* Mn2ZrTiO6 (R3): DFT-PBEsol theoretical density 5.159 g/cc, avg. NN distance r_NN 1.985 Å, lattice constant a 5.225 Å, unit-cell parameter c 14.09 Å, Ti-site bond length averaged over the 6 nearest neighbours 1.992 Å
* cubic MgTi2O4, +1% biaxial strain in the (001) plane: DFT-r2SCAN theoretical density 3.963 g/cc, avg. NN distance r_NN 1.989 Å, shortest Ti nearest-neighbour distance 2.057 Å, distance from Ti to its farthest first-shell neighbor 2.065 Å, relative change in the (001) interplanar spacing -1.202 %; vs measured: unstrained MgTi2O4 (spinel, Fd-3m): density 4.05 g/cm³ (pycnometry)
* CuZnSi2O6 (R3, #146): DFT-PBEsol theoretical density 5.207 g/cc, avg. NN distance r_NN 1.818 Å, lattice constant a 4.751 Å, unit-cell parameter c 13.76 Å, Cu-site bond length averaged over the 6 nearest neighbours 2.113 Å
* ZnCd2SSe2 (Imm2, #44): DFT-PBE theoretical density 5.057 g/cc, avg. NN distance r_NN 2.493 Å, lattice constant a 4.170 Å, lattice constant b 12.68 Å, unit-cell parameter c 5.967 Å, Zn-site bond length averaged over the 4 nearest neighbours 2.453 Å